{"formula": "Zr4CoNi", "sg": "I422", "case": "neutral Co-on-Ni antisite, 24-atom simulation cell", "xc": "DFT-PBEsol", "near-Fermi-level density of states (DOS, window half-width ≈ 0.4 eV) [states/eV per atom]": 1.200}